{"compound": "Bi₂S₂Se", "space_group": "#11", "method": "r2SCAN+D4", "total magnetic moment per atom [Bohr magnetons per atom]": 0.0}
{"compound": "InAlN2", "space_group": "Pna21", "measured": "Al0.5In0.5N (alloy, wurtzite, P63mc): optical gap 2.56 eV (film, sputtered on sapphire, degenerate n-type 10^20-10^21 cm-3, Burstein-Moss shifted)", "method": "HSE06", "theoretical direct gap Eg^dir [eV]": 2.81}
{"compound": "ruthenium tin telluride Ru₂SnTe", "space_group": "#31", "system": "(011) surface plane", "method": "RPBE", "adsorption energy of atomic hydrogen at the GGA-RPBE level [eV]": -0.29}
{"compound": "Heusler Ir2MnAl", "space_group": "Fm-3m", "system": "(110) surface", "method": "r²SCAN", "surface energy γ [J/m2]": 2.2}
{"compound": "lithium calcium arsenide LiCaAs", "space_group": "#194", "method": "r2SCAN+rVV10", "mean atomic volume [Å³ per atom]": 20}
{"compound": "niobium carbide Nb₂C", "space_group": "#227", "method": "r²SCAN", "total magnetic moment per atom [Bohr magnetons per atom]": 0.0}
{"compound": "nickel silicide Ni₇Si", "space_group": "#123", "method": "r²SCAN", "average energy of a set of vacancies [eV]": 1.32}
{"compound": "intermetallic HfFeAl", "space_group": "#63", "method": "r²SCAN", "shear modulus μ [GPa]": 91, "Young's modulus E [GPa]": 221}
{"compound": "BeGe2B2O8", "space_group": "I41/acd", "method": "r²SCAN", "mean atomic volume [Å³ per atom]": 8}
{"compound": "intermetallic ScPtAl", "space_group": "#62", "method": "r²SCAN", "ΔHf [eV per atom]": -1.2}
{"compound": "O₂₀Re₂Te₃Zn₄", "space_group": "#147", "method": "r2SCAN+rVV10", "mass density [g/cm³]": 6.16, "decomposition energy (negative if stable) [meV atom⁻¹]": 67, "cohesive energy [eV per atom]": 4.42}
{"compound": "(201) ordered Sn₀.₀₂₅Ge₀.₆₂₅Si₀.₃₅ surface", "space_group": "#81", "method": "r²SCAN", "remark": "may be polar", "surface energy γ [J/m2]": 1.3}
{"compound": "CaCd₃ClHHg₃O₇", "space_group": "#12", "method": "G0W0 with spin-orbit coupling", "theoretical electronic band gap [eV]": 2.6}
{"compound": "Cl₄Cs₂Ge", "space_group": "#62", "method": "r2SCAN+rVV10", "mean atomic volume [Å³ per atom]": 34}
{"compound": "InMgSbTe", "space_group": "#31", "method": "r2SCAN+rVV10", "ΔHf [eV per atom]": -0.6}
{"compound": "barium tungsten oxide Ba₂WO₅", "space_group": "#62", "method": "r²SCAN", "mass density [g/cm³]": 7.28, "decomposition energy (negative if stable) [meV atom⁻¹]": -23, "cohesive energy [eV per atom]": 6.23}
{"compound": "Mg2Zn3O5", "space_group": "Pna21", "method": "HSE06", "total magnetic moment per atom [Bohr magnetons per atom]": 0.0}
{"compound": "intermetallic MnNi₂Ag₃", "space_group": "#227", "method": "r²SCAN", "mass density [g/cm³]": 9.45, "decomposition energy (negative if stable) [meV atom⁻¹]": 166, "cohesive energy [eV per atom]": 3.47, "total DOS at the Fermi energy [per eV per atom]": 0.36}
{"compound": "barium platinum silicide BaPtSi", "space_group": "#198", "method": "PBEsol", "total magnetic moment per atom [Bohr magnetons per atom]": 0.0}
{"compound": "titanium vanadium oxide TiV₂O₄", "space_group": "#227", "method": "HSE06 (on a learned potential's structures, which DFT didn't relax again where its forces were small, with any size correction from that potential's own relaxations, and in HSE06's lattice)", "O vacancy migration barrier for 3D diffusion (HSE06) [eV]": 1.86}
{"compound": "BeP₂Si", "space_group": "#33", "method": "HSE06", "theoretical electronic band gap [eV]": 1.9}
{"compound": "zinc rhenium oxide Zn₃Re₄O₁₇", "space_group": "#164", "method": "r²SCAN", "mean atomic volume [Å³ per atom]": 19}
{"compound": "tantalum tungsten oxide Ta₂W₂O₁₁", "space_group": "#166", "method": "HSE06", "theoretical direct gap Eg^dir [eV]": 4.33, "theoretical band gap including spin-orbit coupling [eV]": 4.18}
{"compound": "La3SbN", "space_group": "Cmcm", "method": "r²SCAN", "mass density [g/cm³]": 6.74, "cohesive energy [eV per atom]": 5.05, "total DOS at the Fermi energy [per eV per atom]": 0.467}
{"compound": "barium indium oxide BaIn₂O₄", "space_group": "#14", "system": "(011) surface plane", "method": "r²SCAN", "ionisation energy [eV]": 5.0}
{"compound": "LiIn5Se4S4", "space_group": "F-43m", "method": "r2SCANh", "total magnetic moment per atom [Bohr magnetons per atom]": 0.0}
{"compound": "platinum scandium oxide Pt₂Sc₂O₇", "space_group": "#227", "method": "TASK", "excess of the minimum direct energy gap over Eg (DFT, TASK functional) [eV]": 0.43}
{"compound": "As₃B₄Sb", "space_group": "#31", "method": "the study of doping limits (r2SCAN, against HSE06's band edges)", "p-type Fermi level limit above Ev [eV]": -0.95, "n-type doping limit below the conduction band minimum [eV]": 0.18}
{"compound": "protactinium nickel phosphide Pa₂Ni₉P", "space_group": "#47", "method": "r²SCAN", "shear modulus μ [GPa]": 75, "Young's modulus E [GPa]": 201}
{"compound": "potassium niobium nitride KNbN₂", "space_group": "#33", "method": "r²SCAN", "ΔHf [eV per atom]": -1.0}
{"compound": "manganese scandium nitride Mn₄ScN₅", "space_group": "#71", "system": "neutral nitrogen vacancy, N-rich growth conditions", "method": "r²SCAN", "E_form [eV]": 0.6}
{"compound": "gallium arsenide Ga₅As₄", "space_group": "#119", "method": "r2SCAN+rVV10", "shear modulus μ [GPa]": 41, "Young's modulus E [GPa]": 102}